Calculated properties

According to LAK on r2SCAN geometries, a Zn atom (bonded to 5 O; 3.31 Å from the defect) at an O vacancy holding one H (charge -1; as H on metal; the missing O was bonded to 3 In; nearest metals In at 1.7 Å, In at 2.3 Å, In at 2.5 Å, In at 3.0 Å and In at 3.0 Å) in amorphous indium-zinc oxide (2:1 In:Zn) (remark: such values missed their lab check; a learned potential made the glass; the structure isn't a minimum in HSE06; it may ionize in a larger cell; metals trap two of the electrons, and in HSE06 such forms are almost never as stable as charge +1) has a zinc-67 quadrupolar coupling C_Q of -19.6 MHz. At the r²SCAN level, a Zn atom (bonded to 4 O and 1 H; to 4 O without the defect; 1.87 Å from the defect) at an O vacancy with one H 2.4 Å away (charge -1; as H on metal; the missing O was bonded to 2 In and 2 Zn; the metals nearest to the vacant site are In at 1.8 Å, Zn at 2.2 Å, In at 2.4 Å, Zn at 2.4 Å and Zn at 3.5 Å) in amorphous indium-zinc oxide (1:2 In:Zn) (remark: such values missed their lab check; a learned potential made the glass; it may ionize in a larger cell; metals trap two of the electrons, and in HSE06 such forms are almost never as stable as charge +1) shows a zinc-67 quadrupolar coupling C_Q of -17.9 MHz and an EFG asymmetry parameter η of 0.44.